Calculated properties

Li₂HgSiSSe₃ (#8) (Cm ordered phase, 50% dissimilar pairs) was studied in DFT-r2SCAN, where its cell volume per atom equals 23.5 Å³/atom.
Within HSE06+D3, COSe (#160) is found to have a K0 of 4 GPa.
SiGe₄ (#166) was studied in DFT-r2SCAN, where its density ρ equals 4.762 g/cc, its average distance from each atom to its closest neighbor equals 2.427 Å, its lattice parameter along the a axis equals 3.975 Å, its length of lattice vector c equals 48.70 Å and its mean distance between the silicon site and the 4 closest atoms equals 2.408 Å.
zirconium titanium nitride (ZrTi₂N₃) (#139) (-1.5% [110] uniaxial strain) was studied in PBEsol+DMFT, where its largest persistent d-electron local moment in the paramagnet equals 0.084 Bohr magnetons, its max. d-shell μ_inst equals 1.440 Bohr magnetons and its m*/m_band equals 1.177.
the Ti-Pd-Ni-Ga compound Ti₂PdNiGa₄ (#38) was studied in DFT-PBEsol, where its cell volume per atom equals 14.7 Å³/atom.
Within DFT-PBEsol, neptunium sulfide (NpS₂) (#129) is found to have a calculated band gap of 0.00 eV.
full-Heusler FeCo₂Ge (-3% (110) biaxial strain, out-of-plane dimension fixed) was studied in DFT-PBEsol, where its Fermi-surface average of vF equals 2.126 10⁵ m/s, its spin polarization around the Fermi energy equals -68.81 %, its largest single-site spin moment (m_max) equals 2.675 Bohr magnetons, its total energy per atom referenced to zero strain equals 34.47 meV per atom and its direction-averaged in-plane stress σip (positive for tension) equals -17.09 GPa.
zinc titanium tin oxide (Zn₂Ti₂SnO₈) (#12) was studied in LC-ωPBE, where its lowest zone-centre optic mode frequency (negative when imaginary) equals 49.03 cm^-1.